Computed values

formula  system  functional  remark  absolute IR intensity A per cell (E-field perpendicular to the surface) [km/mol]
low-cristobalite SiO2(101) (single-silanol coverage: 4.9 nm⁻²)  band of the Si-O stretch of OH bonded to Si (mixed with the bend of OH bonded to Si; motion of the slab's own bonds; 5 modes per cell) at the reacting site before the step O-SiMe3* + MoO2Cl2 → O-MoO2Cl* + SiMe3Cl (earlier: SiMe3(NMe2) binds at O-H and loses NMe2 as HNMe2), 1.6 nm² cell  PBEsol  not checked against measurements  340